Computed values

ordered Hf0.5Zr0.5O2 (Pc), Sc_Hf–C_O complex, polar orthorhombic phase, Hf and Zr in alternate (001) planes, charge +2, spin 1/2, on the O site with 1 Hf and 2 Zr at a mean 2.11 Å, about C1 symmetry, nucleus: C with 2 O at 1.36 to 1.41 Å, 1 Zr at 2.22 Å, 1 Sc at 2.26 Å and 1 Hf at 2.66 Å, part of the defect and with the most spin by PBEsol on HSE06 geometries -> isotropic ¹³C hyperfine coupling constant 44.5 MHz, dipolar ¹³C hyperfine coupling constant T (A∥ = a_iso + 2T) 52.5 MHz, site spin magnetisation (Voronoi-cell integration) 0.479 electrons
bare TiN(100), C atom (in C2H6N; bonded to 3 H and N; one of 2 alike) of the adsorbed product of the step ZrCp(NMe2)3 → Zr(C5H5)(NMe2)2* + NMe2*, coverage 0.86 per nm² by r²SCAN+rVV10 (remark: the program warned about the relaxation's electronic state; the product may have lower forms) -> minimum C–H bond length 1.09 angstrom, longest C-H bond distance 1.11 angstrom, bonded C–N distance 1.44 angstrom, height z (z = 0 at the top heavy atom of the adsorbate-free surface) 2.9 angstrom
amorphous oxide with a metal composition of In:Ga:Zn = 5:1:6, O atom (bonded to 3 In; 3.53 Å from the defect) at interstitial H (charge -1; as H on metal; nearest metals Zn at 1.6 Å, In at 2.0 Å, In at 3.3 Å, In at 3.3 Å and Zn at 3.4 Å) by r²SCAN (remark: not checked against measurements; a learned potential made the glass; usually not the lowest form at this charge; without the cell's charged background, about 0.2 eV higher per unit of positive charge; with the core hole its sign may differ) -> initial-state ΔBE(O 1s) vs. the O mean in the defect-free film -0.18 eV, initial-state O 1s core-level shift (CLS) from the same atom's binding energy in the pristine structure 0.12 eV
cubic yttrium oxide, Si_Y–F_O complex, charge -2, on the Y site with 6 O at 2.25 to 2.33 Å, atom: F with 3 Y at 2.19 to 2.39 Å and 4 O at 2.69 to 2.76 Å, part of the defect by r²SCAN -> F Bader charge q (ground state) -0.86 e
bare TiO2-terminated tetragonal SrTiO3(001), etch step SOCl2(g) → 2 Cl (each on 1 Ti) + SO (on 2 O and 1 Ti) (SOCl2 breaking its S-Cl bond), 1.21 nm² surface cell by r²SCAN+rVV10 (remark: not checked against measurements; no saddle was found) -> E_TS − E_IS 0.00 eV
SiH3CH3(ads) → SiH2CH3(ads) + H(ads) on Mo3Si(110) (Si termination, O precoverage 17.0 nm⁻²), surface cell area 1.35 nm² by harmonic transition-state theory on RPBE//rev-vdW-DF2 (remark: the surface itself rearranges; the layer rearranges into a lower form than its reference; it may split as it lands; the layer has a lower arrangement that the search missed; counts from the reactant's rearranged layer; the top may be too high, as its layer is in a higher form than the reactant's; the search may have missed a lower arrangement of the layer; may include a further rebuilding of the surface) -> log10(k_1/s⁻¹), forward step, T = 200 °C -3.5, log10(k_1/s⁻¹), forward step, T = 300 °C -0.7, log10(k_1/s⁻¹), forward step, T = 400 °C 1.3
amorphous oxide with a metal composition of In:Ga:Zn = 10:1:1, O atom (neighbours In at 2.08 Å (which has 5 O), In at 2.19 Å (5 O), In at 2.22 Å (4 O), In at 2.43 Å (5 O); 3.19 Å from the defect) at an O vacancy (charge +1; the missing O was bonded to 2 In and 1 Ga; nearest metals In at 1.8 Å, In at 2.2 Å, Ga at 2.8 Å, In at 3.2 Å and In at 3.5 Å) by r²SCAN (remark: not checked against measurements; a learned potential made the glass; it may ionize in a larger cell; this form is never the stable one in HSE06) -> A_iso(¹⁷O) -58.1 MHz, smallest-magnitude principal component of the oxygen-17 hyperfine interaction -43.1 MHz, principal value of A(¹⁷O) with the second-largest magnitude -43.3 MHz, largest-magnitude principal value of the ¹⁷O hyperfine tensor -87.9 MHz
amorphous InGaZnO4 of low density (4.75 g/cm³), O atom (neighbours Ga at 1.87 Å (which has 4 O), Ga at 1.88 Å (4 O), Zn at 1.91 Å (4 O)), defect-free, quenched sample 5, 1 eV broadening, energy scale calibrated to ZnO's measured peak by r²SCAN with a full core hole (remark: such values missed their lab check; a learned potential made the glass) -> O K-edge absorption onset at a cross section of 0.25 Mb 532.72 eV, centroid energy of the O K-edge absorption spectrum between 528 and 548 eV 538.70 eV, oxygen K-edge absorption peak energy (1st of 3 peaks) 535.2 eV, hν at the 2nd of 3 O K-edge absorption maxima 537.8 eV, hν at O K-edge XAS peak 3 of 3 544.3 eV
silicon-doped InSb (F-43m) with a dopant concentration of 2.3×10²⁰ atoms/cm³ (1.56% of the antimony replaced), without spin-orbit coupling, r2SCAN+rVV10 cell size and shape kept as before doping, periodically spaced neutral dopants by r²SCAN (remark: the same calculation in HSE06 missed its lab check) -> BM shift (undoped host, RBA, same hole density p) 0.257 eV, optical effective mass m*_opt (undoped host, rigid bands, same hole concentration) 0.364 mₑ, unscreened plasma frequency ħω_p (rigid-band model of the undoped host, same hole density) 0.924 eV
cubic diamond (carbon), Zr_C, charge +1, spin 1/2, about Cs symmetry, nucleus: C with 4 C at 1.51 to 1.55 Å, 2.19 Å from the atom with the most spin, mean of 2 alike by HSE06 -> isotropic ¹³C hyperfine coupling constant 6.37 MHz, dipolar ¹³C hyperfine coupling constant T (A∥ = a_iso + 2T) 2.11 MHz, site spin magnetisation (Voronoi-cell integration) 0.013 electrons, spin-up minus spin-down s occupation in the atom's PAW sphere 0.001 electrons, integrated p spin density inside the atomic PAW sphere 0.008 electrons
dissociation of adsorbed CH3Br into adsorbed CH3 and Br on Mo/Si-terminated tetragonal MoSi2(110) by harmonic transition-state theory on RPBE//rev-vdW-DF2 -> log10(k_1/s⁻¹), forward step, T = 200 °C 3.5, log10(k_1/s⁻¹), forward step, T = 300 °C 5.1, log10(k_1/s⁻¹), forward step, T = 400 °C 6.3, log10 of the site-normalized backward rate constant in s⁻¹ at unit coverages, 300 °C -2.8, log10 of the reactive sticking coefficient at 300 °C -8.8
SiH3SiH2SiH2 on the Si-terminated tetragonal WSi2(112) surface at an initial O coverage of 12.9 atoms/nm², surface cell area 1.24 nm² by r²SCAN+rVV10//rev-vdW-DF2 (remark: the same calculation in rev-vdW-DF2 missed its lab check on clean surfaces; the surface itself rearranges; may include a further rebuilding of the surface) -> ΔE_form (ref. SiH4(g) and H2(g)) -0.44 eV, change in adsorption energy relative to the clean surface (positive = weaker binding) 0.67 eV
monoclinic ZrO2(-111) hydroxylated to 4.5 bridged OH groups/nm², Cl atom (bonded to Ta) of intact adsorbed TaCl5, adsorbed at a surface density of 0.75 × 10¹⁴ per cm² by HSE06 ΔSCF on r²SCAN+rVV10 geometries (remark: its lab check passed, but had no case like this; a bond of the surface opens) -> Cl 2p3/2 binding energy (referenced to the vacuum level of the adsorbate-free surface, calibrated to one measured line) 202.95 eV
HCOO on the Ru(10-15) surface at a 2,4-dimethylpentadienyl precoverage of 1.2 nm⁻², 1.69 nm² cell, dmpd: 2,4-dimethylpentadienyl by rev-vdW-DF2 (remark: this method missed its lab check on clean surfaces; the clean surface's cell may differ in width) -> change in adsorption energy relative to the clean surface (positive = weaker binding) 0.07 eV
amorphous In-Ga-Zn oxide (In:Ga:Zn = 4:2:3), Zn atom (bonded to 4 O; 3.64 Å from the defect) at an O vacancy with one H 3.4 Å away (charge -1; as H on metal; the missing O was bonded to 1 In, 1 Ga and 2 Zn; the metals nearest to the vacant site are In at 1.4 Å, In at 2.1 Å, In at 2.1 Å, Zn at 3.0 Å and Ga at 3.4 Å) by HSE06 on r²SCAN geometries (remark: such values missed their lab check; a learned potential made the glass; metals trap two of the electrons, and in HSE06 such forms are almost never as stable as charge +1; the sign means little, as η is near 1) -> ⁶⁷Zn quadrupolar coupling constant C_Q 24.0 MHz
SiO2 on (11-20)-oriented SiC (4H polytype), O atom (bonded to 2 Si at 1.61 Å with an angle of 164°; 2.0 Å from the defect's centre; 4.1 Å into the amorphous SiO2 from the interface) at an O vacancy (charge 0; 4.4 Å into the amorphous SiO2 from the interface) in a stack by r²SCAN ΔSCF on HSE06 geometries (remark: atoms' shifts narrowly missed their lab check; one small model of the interface) -> E_B − ⟨E_B⟩ for O 1s (average taken inside the amorphous SiO2 without the defect) -0.15 eV